First-principles data

Within r2SCAN meta-GGA, the (0 0 1) surface of Sr2Pb2EuCu3O8 in P4/mmm, no. 123 (top layer a half-occupied layer of Cu, then PbO) is found to have a surface energy per unit area of 0.83 J/m^2.
Chromium at the magnesium position in brannerite-type MgV2O6 was studied in r²SCAN with HSE06 band edges (remark: further charges may be stable), where its emission FWHM at 300 K for electron capture in charge state +4 equals 0.54 eV.
Within HSE06 hybrid DFT, aluminum at the tin position in ZnSn2O5 in Cmcm, no. 63 is found to have an ε(+/0) − Ev of 0.62 eV, an Ec − ε(+/0) of 2.12 eV, an ε(0/-) − Ev of 0.77 eV and an Ec − ε(0/-) of 1.97 eV.
Aluminum at the magnesium position in magnesite (MgCO3) (in the growth limit that most favours this defect) was studied in r²SCAN with HSE06 band edges (remark: further charges may be stable), where its ΔEf(q = +1) with the Fermi energy at the VBM equals -2.77 eV and its ΔEf(q = 0) with the Fermi energy at the VBM equals 3.57 eV.
Within HSE06 hybrid DFT, sulfur at the phosphorus position adjacent to sulfur at the phosphorus position in ZB InP is found to have a binding energy Eb for p-type limit, EF = Ev (positive = bound) of -0.28 eV, a binding energy Eb for EF = Ev + Eg/2 (positive = bound) of -0.28 eV, a binding energy Eb for n-type limit, EF = Ec (positive = bound) of -0.28 eV and a binding energy Eb for neutral defects (positive = bound) of -0.28 eV.
Within r²SCAN+U, the (0 1 1) surface of beta-NiC2O4 (top layer O, then O and C, from the bulk band edges) is found to have an electron affinity (EA) of 4.43 eV.
Within r2SCAN meta-GGA, the (0 0 1) surface of orthorhombic MnFeP in Pnma, no. 62 (top layer Mn, then P) is found to have a m_loc of the uppermost Mn sites of 3.57 μB and a m_loc of the uppermost Fe sites of 2.55 μB.
The (10-10) surface of Y3CuSnS7 in P63, no. 173 (top layer S, then S and Y) was studied in r2SCAN meta-GGA, where its isotropic surface stress f (tensile positive) equals 1.1 N/m.
Within r2SCAN meta-GGA, the (0 0 1) surface of HfVGe in P4/nmm, no. 129 (top layer Hf, then Ge) is found to have a surface relaxation Δz of the outer Hf atoms (relative to the slab center, outward positive) of -0.28 Å.
Within r2SCAN meta-GGA, the (1 0 1) surface of In2TiO5 in Pnma, no. 62 (top layer TiO2, then InO, from the bulk band edges) is found to have an electron affinity (EA) of 4.30 eV.
Within r²SCAN+rVV10 with HSE06 band edges, P on Se's site in InSiSe3 in P-31m (in the growth that favours it most) is found to have a ΔEf(q = +1) with the Fermi energy at the VBM of 1.30 eV, a ΔEf(q = 0) with the Fermi energy at the VBM of 1.43 eV and a ΔEf(q = -1) with the Fermi energy at the VBM of 2.07 eV.
Within r2SCAN meta-GGA, the (0001) surface of ZnIrF6 in R-3, no. 148 (top layer Zn, then 3 F, from the bulk band edges) is found to have an ionization potential (IP) of 7.82 eV.
Within r²SCAN+rVV10 with HSE06 band edges, a missing bromine atom in Hg2PBrCl in C2/m, no. 12 (reservoirs: phases into which the host would decompose) is found to have a formation energy with the Fermi level at midgap of 0.01 eV.
The (11-20) surface of CuSCN in P63mc (ending in CuSCN over CuSCN) was studied in r2SCAN meta-GGA, where its surface relaxation Δz of the outer Cu atoms (relative to the slab center, outward positive) equals -0.72 Å, its surface relaxation Δz of the outer C atoms (relative to the slab center, outward positive) equals -0.16 Å, its surface relaxation Δz of the outer N atoms (relative to the slab center, outward positive) equals -0.36 Å and its surface relaxation Δz of the outer S atoms (relative to the slab center, outward positive) equals 0.17 Å.
The (1 1 0) surface of Ag2CdSnTe4 in I-42m, no. 121 (top layer CdSnTe2, then Ag2Te2, from the bulk band edges) was studied in HSE06 hybrid DFT, where its ionization potential (IP) equals 5.25 eV.
The (1 0 0) surface of strontianite (SrCO3) (top layer CO3, then 2 Sr, from the bulk band edges) was studied in r2SCAN meta-GGA, where its electron affinity (EA) equals 1.16 eV.